{"formula": "Hf2Si", "sg": "I4/mcm", "xc": "MACE-MPA-0 (machine-learned potential)", "formation energy [eV/atom]": -0.74, "lab value": "formation enthalpy -188.3 kJ/mol"}